Simulation summary

the monoclinic Sr2Ni2Sn2N (010) surface in #12 (6.2 Å film) was studied in SevenNet-l3i5 (machine-learned potential), where its surface energy equals 0.79 J/m².

the Sm-type elemental lithium (0001) surface (14.9 Å film) was studied in vdW-DF, where its surface energy equals 0.58 J/m².

the rhombohedral Au2Sn3 (11-20) surface in #167 (10.9 Å film) was studied in DFT-HSE06 (remark: doubtful: it includes the strain energy of another functional's geometry), where its surface energy equals 0.67 J/m².

Within vdW-DF-cx, the tetragonal Rb5Cl4I (110) surface in #139 (10.1 Å film) (remark: doubtful: it includes the strain energy of another functional's geometry) is found to have a surface energy of 0.16 J/m².